First-principles data

Crystal & Space group & Theory & Density ρ [g/cm^3] & ΔE vs. competing phases [meV atom⁻¹] & Cohesive energy [eV atom⁻¹] \\
\hline
LaYAg2Te4 & P-3m1 & r2SCAN+rVV10 & 6.69 & 56 & 4.22 \\